Hf₂AlSi₂ (Immm, orthorhombic), +1.6% biaxial strain in (010), no Poisson relaxation by PET-MAD-S 1.6 (machine-learned potential) → strain energy 8.306 meV per atom, average in-plane normal stress (+ tensile, − compressive) 4.907 GPa
BaAu₂P₄ (I4/mmm, tetragonal) by PBEsol (remark: without LO-TO splitting) → highest-frequency Γ mode without LO–TO splitting 447 cm^-1
Ca₅TeSe₄ (Immm, orthorhombic), pressurized to 0.5 GPa by BLYP → calculated minimum direct energy gap 2.275 eV
LaFClI (R3m, rhombohedral), ε_biax = -0.75% in the (0001) plane by PET-MAD-S 1.6+D3(BJ) (machine-learned potential) (remark: without LO-TO splitting) → highest-frequency Γ mode without LO–TO splitting 309 cm^-1
KLiSnS2 (C2/m), at 2 GPa by DD-RSH-CAM → calculated E_gap 3.1 eV
TaF4 (Fmmm) by optB86b-vdW → density of states within about 0.4 eV of the Fermi energy 0.533 states/eV per atom
La₂SeF₂Cl₂ (R-3m, rhombohedral) by rVV10 → C13 21.23 GPa, C33 35.72 GPa, C44 16.34 GPa, ν (Hill average) 0.279
TiMnAu₄ (Cmmm, orthorhombic) by HSE06 → cell volume per atom 17 Å³/atom